Calculated properties

r2SCAN predicts that an O atom (bonded to 3 In; 2.85 Å from the defect) at interstitial H (charge -1; as a hydroxyl; nearest metals In at 2.5 Å, In at 2.6 Å, In at 2.6 Å, In at 2.7 Å and In at 3.0 Å) in am-In2O3 (remark: not checked against measurements; a learned potential made the glass; it may ionize in a larger cell; metals trap two of the electrons, and in HSE06 such forms are almost never as stable as charge +1; includes a lasting rearrangement of the glass; without the cell's charged background, about 0.2 eV higher per unit of positive charge; with the core hole its sign may differ) has an initial-state O 1s binding-energy shift (relative to its element's mean in the defect-free film) of 0.06 eV and an initial-state O 1s binding-energy shift (relative to the same atom without the defect) of -0.07 eV.